DFT results

compound, theory, minimum energy change for swapping with a second-layer atom [eV], energy barrier for O + H [eV], energy barrier for the OH + H reaction [eV]
Pt overlayer on Ir(111) at a temperature of 250 °C and a pressure of 10000 Pa, RPBE, 0.62, 0.84, 0.28